Calculated properties

a free-standing (100) film of 8 cation layers cut from anatase (I41/amd) TiO2, at +2% biaxial strain, bare
functional: r2SCAN+rVV10
remark: not checked against measurements; these methods wrongly put other TiO2 phases below rutile
energy relative to the bulk rutile (P42/mnm) phase without strain: 312.5 meV per cation
energy of the equally strained crystal that it was cut from relative to the bulk rutile (P42/mnm) phase without strain: 20.5 meV per cation